r2SCAN+rVV10 gives C₁₂H₈Cl₂N₄Ni (Fdd2) an electron occupation of the 3d subshell per nickel atom of 8.3, a nickel 3d band centre (filled states only, valence band top at zero) of -1.69 eV, an electron occupation of the 2p subshell per carbon atom of 2.6, a carbon 2p band centre (filled states only, valence band top at zero) of -5.56 eV, an electron occupation of the 2p subshell per nitrogen atom of 3.4 and a nitrogen 2p band centre (filled states only, valence band top at zero) of -4.17 eV.
DFT (r2SCAN) gives Pd₂AgAl₈ (C2/m) a reflectance (λ = 450 nm) of 68 %, a reflectance (λ = 550 nm) of 65 %, a reflectance (λ = 633 nm) of 63 % and a reflectance (λ = 650 nm) of 63 %.
DFT (r2SCAN) predicts that Nb₆VFe (I4/mmm) has an electron occupation of the 4d subshell per niobium atom of 4.3, a niobium 4d band centre (filled states only, Fermi level at zero) of -1.88 eV, an electron occupation of the 3d subshell per vanadium atom of 3.9, a vanadium 3d band centre (filled states only, Fermi level at zero) of -1.37 eV, an electron occupation of the 3d subshell per iron atom of 6.7 and an iron 3d band centre (filled states only, Fermi level at zero) of -2.07 eV.
DFT (r2SCAN) gives Na10CaSi12 (I-43m) a ΔE_hull of 12 meV per atom, an E_coh of 3.10 eV per atom and a theoretical density of 1.93 g cm⁻³.
r2SCAN + spin-orbit coupling gives C₃₀H₃₂N₂O₂S₂Si₂ (P1̄) an energy separation of the spin-split valence bands of 0.00 meV, a k-linear spin-splitting coefficient of the valence band of 0.00 eV Å, a conduction-band spin splitting Δc of 0.00 meV and a spin-splitting parameter α of the conduction band of 0.00 eV Å.
DFT (r2SCAN) predicts that Sc4TaRu5 (P4/mmm) has a principal component of the electric field gradient at the tantalum site of 0.69 ×10²¹ V/m², a (Vxx − Vyy)/Vzz at the Ta site of 0.00, a Ta quadrupolar coupling constant CQ (absolute value) of 53.2 MHz and a highest Ta NQR frequency of 11.4 MHz.
r2SCAN+U gives NiFeO3 (R3) a band-gap shift per unit pressure of 14.8 meV/GPa, a calculated volume deformation potential of the band gap aV of -2.77 eV, a calculated rate of change of the minimum vertical gap with the natural logarithm of volume of -2.83 eV, a d ln M/d ln V of 0.48 and a bulk modulus of 187 GPa.
DFT (r2SCAN) predicts that the Mössbauer signal from 119Sn nuclei in Mg₆Zn₅Sn (Immm) has a tin isomer shift referenced to SnO₂ or CaSnO₃ of 2.18 mm/s, a quadrupole splitting ΔEQ of Sn of 0.28 mm/s, a principal component of the electric field gradient at the tin site of -3.06 ×10²¹ V/m² and a (Vxx − Vyy)/Vzz at the Sn site of 0.81.
DFT (r2SCAN) predicts that URu₂Si₂ (I4/mmm) has a real part ε1 of the complex permittivity for 633 nm light of 7.7 and an imaginary relative permittivity (2nk) at 633 nm of 19.
r2SCAN shifted to the HSE06 gap predicts that Rb₂HgF₄ (I4/mmm) has a refractive index perpendicular to the c axis at 589 nm of 1.55 and a refractive index nc at 589 nm of 1.54.
DFT (r2SCAN) predicts that LiIrIn₂ (Fm3̄m) has a density of electronic states at εF of 0.35 per eV per atom.
DFT (r2SCAN) gives La₂Mg₄IrPt (Amm2) an unscreened free-carrier plasma energy ħω_p of 3.06 eV, a minimum unscreened plasma energy over polarizations of 2.16 eV, a lowest plasmon frequency of 11.79 eV, a plasmonic figure of merit −ε′/ε″ at 633 nm of 0.04, a total solar absorptance of an opaque surface of 42 % and a visible transmittance T_vis at a film thickness of 10 nm of 26 %.